Computed values

Task: estimate the HSE12s result for the (10-11) surface plane of ilmenite-type sodium manganese trichloride (slab thickness = 10.8 Å) (remark: doubtful: the result may have an error that comes from the set-up or the analysis).
Answer: largest spin moment on one atom 4.654 μB

Q: What does HLE16 give for a neutral O vacancy (site 2 of 4) in K3Ta2NbO9 (Cmmm) (30-atom cell)?
A: The largest spin moment on one atom is 0.714 μB.

Task: estimate the HSE06 result for the (001) surface of MoSn2O6 (P42/mnm) (14.6 Å film).
Answer: largest spin moment on one atom 1.263 μB

Q: What does r2SCAN give for BaIrPdO6 (P312)?
A: The largest spin moment on one atom is 1.437 μB.